HSE06 on r2SCAN geometries predicts that an O atom (of a hydroxyl; neighbours Zn at 2.12 Å (which has 4 O), Zn at 2.13 Å (4 O), In at 2.21 Å (6 O); H at 0.996 Å; 1.0 Å from the defect) at interstitial H (charge +1; as a hydroxyl; nearest metals Zn at 2.5 Å, In at 2.6 Å, Zn at 2.6 Å, In at 2.8 Å and In at 3.0 Å) in InGaZnO4 in a low-density amorphous state at 4.75 g/cm³ (remark: such values missed their lab check; a learned potential made the glass) has an oxygen-17 quadrupolar coupling C_Q of -4.49 MHz and a quadrupolar asymmetry parameter ηQ of 0.68.